compound & symmetry & theory & remark & result \\
\hline
SrS2 (112)/InGaO3 (0001) stack & - & r²SCAN+rVV10 with HSE06 band edges & - & valence offset (film less substrate) 2.45 eV; conduction offset (film less substrate) 1.53 eV \\
Ti3N2(01-15) surface & R-3c & DFT-r2SCAN & - & surface energy 2.60 J/m² \\
MgCl2/PtSeS vdW heterojunction & - & r²SCAN+rVV10 with HSE06 band edges & this method failed a lab check: barrier for holes & hole barrier from the lower sheet into the upper 2.48 eV \\
Ir (100)/SrNb2O6 (010) interface, coincidence cell 4 & - & r²SCAN+rVV10 with HSE06 band edges & this method failed a lab check: a barrier's change between two metals on one substrate & electron barrier 0.886 eV; hole barrier 3.62 eV \\
cubic PbTiO3 (110) on an AlF3 (10-14) substrate & - & r²SCAN+rVV10 & - & work of separation 1.67 J/m²; shortest distance across 1.75 Å; interface dipole -3.84 eV \\
zircon-structured HfSiO4 (101)/Pd (001) interface & - & r²SCAN+rVV10 & - & spacing 2.11 Å \\
BaZrO3 (100)/MgGeP2 (001) stack & - & r²SCAN+rVV10 with HSE06 band edges & - & valence offset (film less substrate) -3.01 eV; conduction offset (film less substrate) -0.417 eV \\
orthorhombic perovskite-structured LaInO3 (100)/Sn (100) interface & - & r²SCAN+rVV10 & - & spacing 2.05 Å \\